Computed values

CrPt4Cu3 in C2/m, Pd replacing Cu (next to 4 Cr and 8 Pt), site fraction 1/12
functional: DFT-PBEsol
remark: doubtful: the average over energy may be far from the value at the Fermi level itself, and can even change the other way
spin polarization near EF: 27.84 %

(11-20)-oriented CaHg2 surface in P6/mmm, film thickness 4.9 Å
functional: DFT-PBEsol
calculated band gap: 0.00 eV

(10-10)-oriented 2H-CuAlO2 surface in P6_3/mmc, film thickness 12.3 Å
functional: DFT-PBEsol
E_vac − E_CBM: 3.40 eV

TiIrAl5 in P4/mmm, Ag replacing Ir, site fraction 1/4
functional: WC
density of states N(E) averaged over approximately EF ± 0.4 eV: 0.479 states/eV per atom

MgCd2HgS4 in Pm, Sb substituting for Mg, 1 in 4
functional: PBEsol+D3
remark: doubtful: it includes the strain energy of another functional's geometry
ΔE_sub: 4.33 eV

Pd2AuSe3 in P-3m1, Cu replacing Au, site fraction 1/6
functional: r2SCAN+SOC
remark: doubtful: it includes the strain energy of another functional's geometry
ΔE_sub: 0.24 eV

(101)-oriented Cr2Rh3Zn surface in P4/mmm, film thickness 8.5 Å
functional: vdW-DF-C09
remark: doubtful: it includes the strain energy of another functional's geometry
specific surface energy: 2.80 J/m²

Cu2AlS3 in Cc
functional: DFT-PBEsol
density of states N(E) averaged over approximately EF ± 0.4 eV: 0.488 states/eV per atom

NbPt3, (100)-oriented film, ~9 Å thick, outermost Pt replaced by Pd
functional: WC
electron work function: 4.68 eV

Sc4SnGeO4 in Cmmm
functional: DFT (r2SCAN)
crystal density: 4.361 g/cm³
average nearest-neighbor distance ⟨dNN⟩: 2.320 Å
a: 5.038 Å
unit-cell parameter b: 13.06 Å
c-axis lattice parameter: 5.038 Å
average nearest-neighbor distance around Sn (CN = 20): 3.546 Å

2H-YCuO2 in P6_3/mmc, Ir replacing Cu, doped with 25% iridium
functional: hybrid DFT (HSE06)
remark: doubtful: the moment doesn't fit the electron count, so bands are partly filled on this k-mesh
calculated width of the largest electronic gap close to EF: 0.903 eV
calculated electronic gap between occupied and empty levels: 0.000 eV
total magnetic moment per cell: 1.52 μB
maximum local spin moment: 1.314 μB
expt.: undoped YCuO2 (phase not stated): optical gap = 3.5 eV

ScAgH4Cr2O10 in P-1, neutral native H interstitial, simulation box of 36 atoms
functional: hybrid DFT (HSE06)
calculated electronic gap between occupied and empty levels: 2.605 eV
total magnetic moment per cell: 1 μB

FeIr4Zn, (110) film, about 8 Å thick, with Mn for the outermost Fe
functional: DFT (r2SCAN)
net magnetic moment μ: 0.54 μB/atom

V3W3Ge2 in R32, (10-10) surface, 3.9 Å film
functional: vdW-DF3-opt2
electron work function: 4.48 eV

(100)-oriented AgCu2Al surface in Pmmn, film thickness 8.6 Å
functional: DFT (r2SCAN)
specific surface energy: 1.29 J/m²

Cu2CdGeTe4 in I-42m, Si replacing Te, site fraction 1/16
functional: DFT (r2SCAN)
remark: doubtful
ΔE_sub: 1.83 eV

ordered Mg1.5Zn0.5Au in P4/mmm
functional: SevenNet-0 (machine-learned potential)
G_VRH: 12.30 GPa
VRH-averaged elastic modulus E: 34.87 GPa
elastic stiffness c11: 76.56 GPa
elastic stiffness c12: 70.24 GPa
elastic stiffness c13: 66.89 GPa
elastic stiffness c33: 75.47 GPa

Nb3Cu in P4/nmm, neutral interstitial O atom, simulation box of 32 atoms
functional: vdW-DF2
density of states N(E) averaged over approximately EF ± 0.4 eV: 0.786 states/eV per atom

Ti2Ta2Ru3Cu in R3m
functional: DFT-PBEsol
remark: without LO-TO splitting
ω_max(Γ): 245 cm⁻¹

Ti2N in P-3m1, O substituting for N, 1 in 9
functional: DFT (r2SCAN)
ΔE_sub: -1.74 eV

(110)-oriented Ba2MgSO6 surface in Fm-3m, film thickness 11.0 Å
functional: HSE06@PBE
calculated band gap: 3.00 eV

(010)-oriented Sr3As2 surface in Immm, film thickness 11.9 Å
functional: sX-LDA
calculated direct band gap: 0.483 eV

Lu4S5O3 in Cm
functional: DFT-PBEsol
remark: doubtful: the cell and its end members may not have kept one structure
mixing enthalpy with respect to C2/m LuO2 and C2/m LuS2: 86.42 meV per atom

(110)-oriented Fe3CoNi surface in P4mm, film thickness 5.2 Å
functional: DFT (r2SCAN)
net magnetic moment μ: 2.29 μB/atom

Pd3ZnO6 in Cmmm, neutral Pd vacancy (6-fold site), simulation box of 40 atoms
functional: hybrid DFT (HSE06)
calculated electronic gap between occupied and empty levels: 0.500 eV
total magnetic moment per cell: 4 μB
maximum local spin moment: 0.584 μB

Ga2AlN3 in P-4m2, neutral Ga vacancy (site 2 of 3), simulation box of 48 atoms
functional: DFT (r2SCAN)
avg. 1NN radial relaxation around the defect (+ outward, − inward): 0.289 Å
largest atomic shift in the host crystal: 0.293 Å

InGaPSb in I2_12_12_1, Si replacing P, site fraction 1/8
functional: r2SCAN+D3(BJ)
ΔE_sub: 1.42 eV

W2Mo3S5Se5 in Cm, sheet, 1 layer
functional: vdW-DF2
remark: doubtful
E_vac − E_CBM: 4.36 eV

(010)-oriented In2AlP3 surface in Cmc2_1, film thickness 10.5 Å
functional: DFT-PBEsol
E_vac − E_CBM: 3.95 eV

Hf5In in P4/mmm
functional: hybrid DFT (HSE06)
calculated band gap: 0.00 eV

AlIn2Se3 in P1, sheet, 1 layer
functional: rev-vdW-DF2
electron effective mass: 0.20 mₑ

Tl2CrF6 in P-3m1
functional: DFT (r2SCAN)
a: 5.789 Å
c-axis lattice parameter: 4.776 Å
crystal density: 6.884 g/cm³
average nearest-neighbor distance ⟨dNN⟩: 2.079 Å
shortest interatomic contact: 1.837 Å